Q: What does DFT (PBEsol) give for the band of the symmetric N-H stretch of hydrogen-bonded NH2 bonded to Si (6 modes per cell) at the reacting site before the step N-H* + HfCl4 → N-HfCl3* + HCl on β-Si3N4(10-10) with 4.5 NH2/nm² and 4.5 NH/nm² (lateral cell size 1.3 nm²) (remark: not checked against measurements; rough, from few k-points)?
A: The per-cell infrared absorption intensity summed over x and y in the surface plane is 1700 km/mol.

Task: estimate the DFT (PBEsol) result for the band of the C-N stretch of N bonded to C and Mo (mixed with the symmetric Mo-N stretch of N bonded to C and Mo; the highest in wavenumber of 3 such; one mode per cell) at the reacting site after the step Si-H* + Mo(NtBu)2(NMe2)2 → Si-Mo(NtBu)2(NMe2)* + HNMe2 on H/Si(100)-(2×1) at 1 ML coverage (one H on each dimerized Si) (lateral cell size 1.2 nm²) (remark: not checked against measurements; the product may have lower forms; rough, from few k-points).
Answer: per-cell infrared absorption intensity summed over x and y in the surface plane 100 km/mol

Task: estimate the DFT (PBEsol) result for the band of the symmetric Si-O stretch of OH bonded to Si (mixed with the bend of OH bonded to Si; one mode per cell) on trimethylsilylated amorphous SiO2 (2.1 OSiMe3 nm⁻², 2.1 OH nm⁻²) (lateral cell size 1.5 nm²) (remark: not checked against measurements; one small patch, and a learned potential made the glass).
Answer: IR intensity per cell with the field normal to the surface 0.1 km/mol

Q: What does r2SCAN+rVV10 give for the band of the skeletal bend at Ge bonded to three Ge and N (mixed with the motion of the slab's own bonds; torsion of CH3 bonded to N; one mode per cell) at the reacting site after the step SiMe3(NMe2) → SiMe3* + NMe2* on bare Ge(100), with buckled dimers (p(2×2)) (1.3 nm² cell) (remark: not checked against measurements; the product may have lower forms)?
A: The IR intensity per cell with the field normal to the surface is 0.0 km/mol.

Q: What does rev-vdW-DF2 give for the band of the O-H stretch of OH bonded to Hf and Mo (one mode per cell) at the reacting site after the step O-H* + MoO2Cl2 → O-MoO2Cl* + HCl on a-HfO2 terminated by OH at an areal density of 6.7 nm⁻² (lateral cell size 1.2 nm²) (remark: not checked against measurements; one small patch, and a learned potential made the glass; the product may have lower forms)?
A: The IR intensity per cell with the field normal to the surface is 5.0 km/mol.

Task: estimate the rev-vdW-DF2 result for the band of the bend of OH bonded to two Zn (the lower in wavenumber of 2 such; one mode per cell) at the reacting site before the step O-H* + O-AlCl2* → (O)2AlCl* + HCl (earlier: AlCl3 monomer binds at O-H and loses Cl as HCl) on a-InGaZnO4 terminated by OH at an areal density of 6.9 nm⁻² (lateral cell size 1.2 nm²) (remark: not checked against measurements; one small patch, and a learned potential made the glass; other bonds also changed, which the equation doesn't show).
Answer: IR intensity per cell with the field normal to the surface 0.5 km/mol

Task: estimate the DFT (PBEsol) result for the band of the rock of CH3 bonded to C (the 2nd highest in wavenumber of 5 such; 2 modes per cell) at the reacting site after the step SiH3(NiPr2) → SiH3* + NiPr2* on bare Ru(0001) (1.0 nm² cell) (remark: not checked against measurements; the product may have lower forms).
Answer: IR intensity per cell with the field normal to the surface 0.2 km/mol

Q: What does r2SCAN+rVV10 give for the band of the antisymmetric Ru-C stretch of CH bonded to two C and Ru (mixed with the skeletal bend at CH bonded to two C and Ru; 2 modes per cell) at the reacting site after the step RuCp2 → Ru(C5H5)* + C5H5* on bare Al(111) (1.1 nm² cell) (remark: not checked against measurements; the product may have lower forms)?
A: The IR intensity per cell with the field normal to the surface is 0.1 km/mol.

Task: estimate the r2SCAN+rVV10 result for the band of the C-H stretch of CH3 bonded to three Mo (the 2nd highest in wavenumber of 3 such; one mode per cell) at the reacting site after the step InMe3 → InMe2* + Me* on bare Mo(110) (1.1 nm² cell) (remark: not checked against measurements; the product may have lower forms).
Answer: IR intensity per cell with the field normal to the surface 0.1 km/mol

Q: What does DFT (PBEsol) give for the band of the antisymmetric Al-O stretch of OH bonded to three Al (mixed with the skeletal bend at Al bonded to six O; one mode per cell) at the reacting site after the step O-SiMe3* + AlMe3 → O-AlMe2* + SiMe4 (earlier: SiMe3(NMe2) binds at O-H and loses NMe2 as HNMe2) on OH-terminated α-Al2O3(0001) with 15.3 bridging OH nm⁻² (lateral cell size 1.4 nm²) (remark: not checked against measurements; the product may have lower forms; less sure, as it couples to atoms that were held)?
A: The IR intensity per cell with the field normal to the surface is 6.6 km/mol.

Task: estimate the rev-vdW-DF2 result for the band of the bend of SiH bonded to Ge and two Si (2 modes per cell) at the reacting site after the step AsH3(g) → AsH2* + H* (at the two atoms of one dimer (bare Si and bare Si)) on clean Si0.5Ge0.5(001)-2×1 (2.5 nm² cell) (remark: not checked against measurements; the product may have lower forms).
Answer: IR intensity per cell with the field normal to the surface 0.0 km/mol